Simulation summary

DFT (r2SCAN) gives TaRu3 (space group I4/mmm) a wavelength (dip in reflectance) of 480 nm and a reflectance (dip in reflectance) of 61 %.
r²SCAN+rVV10 gives RuCoSe2 (space group P-4m2) a wavelength (dip in reflectance) of 400 nm and a reflectance (dip in reflectance) of 37 %.
r²SCAN+rVV10 predicts that Y4SbAs2P (space group P2/m) has a wavelength (dip in reflectance) of 420 nm and a reflectance (dip in reflectance) of 34 %.
DFT (r2SCAN) gives SnGa2AuBa (space group Imm2) a wavelength (dip in reflectance) of 480 nm and a reflectance (dip in reflectance) of 52 %.
DFT (r2SCAN) gives AgAl4 (space group Immm) a wavelength (dip in reflectance) of 610 nm and a reflectance (dip in reflectance) of 79 %.
DFT (r2SCAN) gives InNbTa2 (space group P4/mmm) a wavelength (dip in reflectance) of 550 nm and a reflectance (dip in reflectance) of 51 %.
DFT (r2SCAN) gives Zr4SnC2P (space group P-6m2) a wavelength (dip in reflectance) of 390 nm and a reflectance (dip in reflectance) of 40 %.
DFT (r2SCAN) gives CuSrSi2 (space group Pnma) a wavelength (dip in reflectance) of 440 nm and a reflectance (dip in reflectance) of 41 %.
DFT (r2SCAN) gives IrMo2V5 (space group I4/mmm) a wavelength (dip in reflectance) of 480 nm and a reflectance (dip in reflectance) of 55 %.
r²SCAN+rVV10 predicts that Hf2TaTe6 (space group C2/m) has a wavelength (dip in reflectance) of 530 nm and a reflectance (dip in reflectance) of 23 %.
DFT (r2SCAN) predicts that Al4Cu2Zr (space group P21/m) has a wavelength (dip in reflectance) of 650 nm and a reflectance (dip in reflectance) of 54 %.
DFT (r2SCAN) predicts that Sn4InAu3Ba2 (space group P-4m2) has a wavelength (dip in reflectance) of 470 nm and a reflectance (dip in reflectance) of 51 %.
DFT (r2SCAN) predicts that AlZn3Ca4 (space group R-3m) has a wavelength (dip in reflectance) of 630 nm and a reflectance (dip in reflectance) of 47 %.
r²SCAN+rVV10 gives Ag2BaTeSe4 (space group I222) a wavelength (dip in reflectance) of 500 nm and a reflectance (dip in reflectance) of 31 %.
DFT (r2SCAN) predicts that Mg3TiPt4 (space group Pmma) has a wavelength (dip in reflectance) of 670 nm and a reflectance (dip in reflectance) of 56 %.
DFT (r2SCAN) gives TiRh4Zn2Si (space group P4/mmm) a wavelength (dip in reflectance) of 700 nm and a reflectance (dip in reflectance) of 48 %.
DFT (r2SCAN) predicts that Sn2CoSc6 (space group P-62m) has a wavelength (dip in reflectance) of 410 nm and a reflectance (dip in reflectance) of 41 %.
DFT (r2SCAN) gives Co2Zr2Mg (space group P4/mbm) a wavelength (dip in reflectance) of 490 nm and a reflectance (dip in reflectance) of 51 %.
DFT (r2SCAN) gives Ti3Ru2Pt (space group P4/mmm) a wavelength (dip in reflectance) of 600 nm and a reflectance (dip in reflectance) of 51 %.
r²SCAN+rVV10 gives SnY4Te2Se (space group P2/m) a wavelength (dip in reflectance) of 390 nm and a reflectance (dip in reflectance) of 28 %.
DFT (r2SCAN) gives Ga3ZnMg3Ge2 (space group P-62m) a wavelength (dip in reflectance) of 590 nm and a reflectance (dip in reflectance) of 61 %.
DFT (r2SCAN) predicts that GaPt3Sc4 (space group R-3m) has a wavelength (dip in reflectance) of 440 nm and a reflectance (dip in reflectance) of 28 %.
DFT (r2SCAN) predicts that Au3Co2Zr3 (space group P-62m) has a wavelength (dip in reflectance) of 550 nm and a reflectance (dip in reflectance) of 50 %.
r²SCAN+U gives MoCr2MnO8 (space group Cmmm) a wavelength (dip in reflectance) of 420 nm and a reflectance (dip in reflectance) of 20 %.
DFT (r2SCAN) predicts that LaPt2Sb2 (space group P21/m) has a wavelength (dip in reflectance) of 740 nm and a reflectance (dip in reflectance) of 45 %.
DFT (r2SCAN) gives IrRu4Hf5 (space group P4/mmm) a wavelength (dip in reflectance) of 470 nm and a reflectance (dip in reflectance) of 44 %.
DFT (r2SCAN) predicts that InTa2B (space group P63/mmc) has a wavelength (dip in reflectance) of 490 nm and a reflectance (dip in reflectance) of 43 %.
DFT (r2SCAN) predicts that PtFe2MnN (space group P4/mmm) has a wavelength (dip in reflectance) of 440 nm and a reflectance (dip in reflectance) of 44 %.
DFT (r2SCAN) predicts that C14 Co2Mg has a wavelength (dip in reflectance) of 580 nm and a reflectance (dip in reflectance) of 60 %.
DFT (r2SCAN) predicts that MgTi2Ga2 (space group P4/mbm) has a wavelength (dip in reflectance) of 590 nm and a reflectance (dip in reflectance) of 49 %.
r²SCAN+rVV10 predicts that neodymium tritelluride (space group Cmcm) has a wavelength (dip in reflectance) of 480 nm and a reflectance (dip in reflectance) of 27 %.
DFT (r2SCAN) predicts that BaCaRh4 (space group F-43m) has a wavelength (dip in reflectance) of 400 nm and a reflectance (dip in reflectance) of 43 %.